| crystal | space group | case | theory | remark | result |
|---|---|---|---|---|---|
| (010)-oriented La3Pd2Sn4 surface | No. 12 | film 7.0 angstroms in thickness | SOGGA | - | density of states within about 0.2 eV of the Fermi energy 0.978 states/eV per atom |
| Pt3CuAl2 | P4/mmm | (110) surface, 4.0 Å film | HSE12s+SOC | doubtful | density of states within about 0.2 eV of the Fermi energy 0.285 states/eV per atom |
| (001)-oriented Mo2C surface | No. 58 | film 10.5 angstroms in thickness | HISS | - | density of states within about 0.2 eV of the Fermi energy 0.514 states/eV per atom |
| Rh3Pt | No. 123 | - | r2SCAN | - | density of states within about 0.2 eV of the Fermi energy 1.299 states/eV per atom; mean magnitude of the group velocity on the Fermi surface 4.205 10⁵ m/s |
| (10-10)-oriented Hf4In2BN surface | No. 164 | film 11.5 angstroms in thickness | PBEsol | - | density of states within about 0.2 eV of the Fermi energy 0.615 states/eV per atom |
| (10-10)-oriented LaScCu4 surface | No. 191 | film 11.0 angstroms in thickness | rev-vdW-DF2 | - | density of states within about 0.2 eV of the Fermi energy 0.773 states/eV per atom |
| CrPd2Au6 | C2/m | (010) surface, 4.0 Å film | HSE06 | not the ground state | density of states within about 0.2 eV of the Fermi energy 0.295 states/eV per atom; near-E_F spin polarization 6.74 %; max. atomic spin moment m_s 4.068 Bohr magnetons |
| (10-11)-oriented PdPt2Sb2 surface | No. 166 | film 10.3 angstroms in thickness | PBEsol | doubtful | density of states within about 0.2 eV of the Fermi energy 0.409 states/eV per atom |
| SrPdRuGe2 | I-4m2 | (100) surface, 6.3 Å film | HSE06 | - | density of states within about 0.2 eV of the Fermi energy 0.390 states/eV per atom |
| TaNbVW | F-43m | (110) surface, 6.7 Å film | r2SCAN | - | density of states within about 0.2 eV of the Fermi energy 1.251 states/eV per atom |
| Mg4La2PtAg | Amm2 | (010) surface, 4.4 Å film | r2SCAN | - | density of states within about 0.2 eV of the Fermi energy 0.741 states/eV per atom |
| (100)-oriented Ti5In2Bi surface | No. 139 | film 10.4 angstroms in thickness | HSE06 | - | density of states within about 0.2 eV of the Fermi energy 0.598 states/eV per atom |
| (100)-oriented HfCoSi surface | No. 139 | film 5.5 angstroms in thickness | r2SCAN | - | density of states within about 0.2 eV of the Fermi energy 0.586 states/eV per atom |
| (110)-oriented MnPd8 surface | No. 139 | film 11.6 angstroms in thickness | mBEEF | - | density of states within about 0.2 eV of the Fermi energy 0.871 states/eV per atom; near-E_F spin polarization -26.48 %; max. atomic spin moment m_s 4.185 Bohr magnetons |
| Ti3RhPt2 | - | (110) film, about 8 Å thick ({110} on the underlying tetragonal axes), with Au for the outermost Pt | optPBE-vdW | - | density of states within about 0.2 eV of the Fermi energy 1.322 states/eV per atom |
| (101)-oriented Ti3Ir2Pd surface | No. 123 | film 11.1 angstroms in thickness | HSE06 | - | density of states within about 0.2 eV of the Fermi energy 0.526 states/eV per atom |